{"formula": "reaction MoH2Cp2* + O* → MoH2(Cp)* + cyclo[CH(O)CHCHCHCH]* on Mo(321)", "xc": "harmonic transition-state theory on RPBE//rev-vdW-DF2", "remark": "only an estimate, as no saddle converged", "base-10 logarithm of the per-site forward rate constant in s⁻¹ at 200 °C and unit coverages": -14.3, "base-10 logarithm of the per-site forward rate constant in s⁻¹ at 300 °C and unit coverages": -9.5, "base-10 logarithm of the per-site forward rate constant in s⁻¹ at 400 °C and unit coverages": -6.2, "log10 of the reverse reaction rate per site in s⁻¹ at unit coverages and 300 °C": -3.4}
{"formula": "fragmentation of a free TiO molecule into the Ti⁻ anion and atomic oxygen upon electron capture", "xc": "ωB97M-V//ωB97X-D3(BJ)", "remark": "not checked against measurements; unsure, as CCSD(T) disagrees", "minimum energy thermochemically required for the reaction at 0 K [eV]": 6.45}
{"formula": "gas-phase dissociative electron attachment e⁻ + BMe2(NMe3) → BMe(NMe3) + CH3⁻", "xc": "ωB97M-V//ωB97X-D3(BJ)", "remark": "not checked against measurements", "minimum energy thermochemically required for the reaction at 0 K [eV]": 3.57}
{"formula": "amorphous oxide of Ga and Zn in the atomic ratio 5:1", "case": "O atom (bonded to 3 Ga; 2.60 Å from the defect) at an O vacancy holding one H (charge +1; as H on metal; the missing O was bonded to 2 Ga and 1 Zn; nearest metals Ga at 1.9 Å, Ga at 2.0 Å, Ga at 3.2 Å, Ga at 3.3 Å and Zn at 3.5 Å)", "xc": "DFT (r2SCAN)", "remark": "such values missed their lab check; a learned potential made the glass", "¹⁷O quadrupole coupling C_Q (eQV_zz/h) [MHz]": 5.80, "η (EFG)": 0.31}
{"formula": "gas-phase negative ion formation via e⁻ + SbO2(OH) → SbO(OH)⁻ + O", "xc": "r²SCAN-D4//ωB97X-D3(BJ)", "remark": "not checked against measurements", "minimum energy thermochemically required for the reaction at 0 K [eV]": 0.98}
{"formula": "the third transition state in the aqueous cleavage of the Si-Si bond of SiH2(OH)-Si(OH)3 (a cluster model of silicon) by HF2⁻", "case": "3 further explicit waters, etchant at 1 mol/L, associative path; at this point: Si-Si breaks", "xc": "ωB97M-V/SMD//B3LYP-D4", "WBI(Si–Si_leaving)": 0.21, "central Si atomic charge (IAO) [e]": 1.38, "IAO-derived partial atomic charge on the Si being displaced [e]": 0.92}
{"formula": "amorphous In-Ga-Zn oxide (In:Ga:Zn = 3:1:1)", "case": "O atom (bonded to 2 In and 1 Ga; 3.94 Å from the defect) at interstitial H (charge +1; as a hydroxyl; nearest metals In at 2.6 Å, Zn at 2.7 Å, In at 2.7 Å, Ga at 2.7 Å and In at 2.8 Å)", "xc": "LAK on r²SCAN geometries", "remark": "such values missed their lab check; a learned potential made the glass", "¹⁷O quadrupole coupling C_Q (eQV_zz/h) [MHz]": 4.78}
{"formula": "otherwise H-terminated Si0.75Ge0.25(001)-(2×1), coherently strained to Si (−1.0% strain)", "case": "reaction B2H6(g) → BH3* + BH3(g) (dissociative adsorption) at the two atoms of one dimer (bare Si and bare Si), periodic surface cell, 2.36 nm²", "xc": "r²SCAN+rVV10", "remark": "not checked against measurements; one random arrangement of the alloy", "E_ads of the unreacted molecule (negative = bound) [eV]": -0.27, "reaction energy ΔE, separated reactants → separated products [eV]": -0.12}
{"formula": "alpha-gallium(III) oxide", "sg": "No. 167", "case": "N_O center", "xc": "DD-RSH-CAM", "remark": "this charge state isn't settled", "d_min(N–Ga), q = -1 [Å]": 1.89, "N off-site displacement, q = -1 [Å]": 0.05}
{"formula": "H2S adsorbed on bare diamond(100), with symmetric dimers (2×1)", "case": "coverage 0.99 per nm², reacted: split into SH (on C) and H (on C), 1 S-H bond opened", "xc": "rev-vdW-DF2//r²SCAN+rVV10", "remark": "the same calculation in r2SCAN+rVV10 missed its lab check; other products may be lower", "ΔE_ads, reactive, from the gas phase (exothermic < 0) [eV]": -2.43}
{"formula": "amorphous InGaZnO4 (cooled at 3 K/ps)", "case": "In atom (with a share of the trapped electrons; neighbours O at 2.11, 2.21 and 2.39 Å; nearest metal Ga at 2.97 Å; 1.5 Å from the defect) at an O vacancy (charge 0; the missing O was bonded to 1 In, 1 Ga and 2 Zn; nearest metals In at 1.5 Å, Ga at 1.8 Å, Zn at 2.2 Å, Zn at 2.7 Å and Ga at 3.5 Å)", "xc": "r²SCAN ΔSCF", "remark": "not checked against measurements; a learned potential made the glass; includes a lasting rearrangement of the glass", "E_B(In 3d) − ⟨E_B(In 3d, defect-free film)⟩ [eV]": -0.29}
{"formula": "clean m-HfO2(-111)", "case": "N atom (in C3H8N; bonded to 2 C, and to Hf of the surface) of the adsorbed product of the step Hf(NEtMe)4 → Hf(NEtMe)3* + NEtMe*, areal coverage of 0.76 per square nanometer", "xc": "r²SCAN ΔSCF on r²SCAN+rVV10 geometries", "remark": "its lab check passed, but had no case like this; the product may have lower forms", "N 1s binding energy (referenced to the vacuum level of the adsorbate-free surface, calibrated to one measured line) [eV]": 401.95}